{"formula": "the reaction HCOOH* → COOH* + H* on Mo(321) precovered with 5.4 I per nm²", "case": "1.11 nm² cell", "xc": "r2SCAN+rVV10//rev-vdW-DF2", "remark": "the same calculation in rev-vdW-DF2 missed its lab check on clean surfaces' barriers; the layer rearranges into a higher form than its reference, and a lower one may exist; any barrier to entering the layer is left out; no saddle, as the path falls straight to the products", "E_a,app along the proposed path (gas-phase reactant as reference) [eV]": -0.48}
{"formula": "surface reaction RhH(CO)₄(ads) → RhH(CO)₃(ads) + CO(ads) on NH-covered Rh(111) (6.0 NH per nm²)", "case": "1.01 nm² cell", "xc": "rev-vdW-DF2", "remark": "this method missed its lab check on clean surfaces' barriers; no saddle, as the path falls straight to the products", "E_a,app along the proposed path (gas-phase reactant as reference) [eV]": -2.89}
{"formula": "reaction Cu(hfac)(vtms)* → Cu(hfac)* + vtms* on Al-terminated θ-CuAl2(001) precovered with 5.5 C2H5 per nm²", "case": "1.83 nm² cell, hfac: hexafluoroacetylacetonate, vtms: vinyltrimethylsilane, SiC5H12", "xc": "optB88-vdW//rev-vdW-DF2", "remark": "the same calculation in rev-vdW-DF2 missed its lab check on clean surfaces' barriers; the surface itself rearranges; no saddle was found on the path", "E_a,app along the proposed path (gas-phase reactant as reference) [eV]": 0.00}
{"formula": "NbBr₅* → NbBr₄* + Br* elementary reaction on Si-terminated NbSi₂ ((101̄2) facet) with an Br precoverage of 6.5 per nm²", "case": "1.53 nm² cell", "xc": "r2SCAN+rVV10//rev-vdW-DF2", "remark": "the same calculation in rev-vdW-DF2 missed its lab check on clean surfaces' barriers; the surface itself rearranges; the barrier may be far too high, as the top wasn't joined to the reactant; any barrier to entering the layer is left out; no saddle, as the path falls straight to the products", "E_a,app along the proposed path (gas-phase reactant as reference) [eV]": -0.15}